Simulation summary

Formula & Space group & Case & Functional & Binding energy for single-He insertion [eV] & Relaxation volume of one He interstitial [Å3] & M_tot(host cell + one He atom) − M_tot(host cell) [μ_B] \\
\hline
CuGe12Si16P3 & P1 & interstitial He & r2SCAN meta-GGA & -1.02 & 4.5 & 0.00 \\
Ge₅Pt₂ & C2/c, No. 15 & point defect Heᵢ & r2SCAN meta-GGA & -1.48 & 7.8 & 0.00 \\